Crystal  Symmetry  Case  Functional  Remark  Result
ScMnRuGe2  I-4m2  -  OFR2  -  magnetization M 0.56 μB per atom
HfRhPb  Pnma  using the HfRhGe cell parameters  PET-OMAD-S (machine-learned potential)  -  B0 286 GPa
MgCd2Zn3S6  P3m1  (11-20) biaxial strain, ε = +1%  PET-OMAD-S+D3(BJ) (machine-learned potential)  -  energy relative to the unstrained structure 1.481 meV atom⁻¹; avg. in-plane stress (+ = tension) 1.141 GPa
Sn2TiO4  P4_2/mbc  -  HSE06  doubtful: the cell is unstable against strain in DFT  B0 73 GPa
ZrAu7  Fm-3m  -  r²SCAN  -  electronic DOS in a window of about ±0.2 eV centered on the Fermi energy 0.756 states/eV per atom; arithmetic mean of the Voigt and Reuss shear moduli 20.95 GPa; Young's modulus (Voigt–Reuss–Hill average) 60.05 GPa; elastic constant C11 172.7 GPa; elastic constant C12 137.9 GPa; elastic constant C44 23.72 GPa
MgCdZnSe3  P6_3mc  pressurized to 6 GPa  PET-OMat-S+D3(BJ) (machine-learned potential)  -  average volume per atom 23.4 A^3/atom
Pt2ZnGe2  P-3m1  pressurized to 6 GPa  HSE03  -  electronic DOS in a window of about ±0.2 eV centered on the Fermi energy 0.251 states/eV per atom
C7H5Cl2NO2  P-1  -  vdW-DF3-opt1  -  calculated band-gap energy 2.56 eV
ErTi2Ga4  I4/mmm  +1.5% biaxial strain in the (001) plane  PBEsol  doubtful: the cell may not be fully relaxed  avg. in-plane stress (+ = tension) 2.787 GPa
BaAlGeH  P3m1  -  LDA  -  mh* (harmonic average over directions) 0.633 m0
Ag3TlTiS4  P-43m  -  PET-OMAD-S (machine-learned potential)  -  min. optical phonon freq. at Γ (imag. as negative) 39.75 cm-1
Ta3Pd2  I4/mmm  -  PET-OMAD-S (machine-learned potential)  without LO-TO splitting  highest-frequency Γ mode without LO–TO splitting 183 cm-1